Calculated properties

Task: estimate the PBEsol on r²SCAN geometries result for Ir_Zr in a-Zr₄₁Si₁₁N₄₈ (mean over sites) (remark: not checked against measurements; a learned potential made the glass; some hops don't start from their lowest state; some hops differ from the host atom's; only 2 sites gave a value; sites were chosen for an easy hop of the host's atom).
Answer: E_bind to an adjacent Zr vacancy (> 0 for attraction) 0.28 eV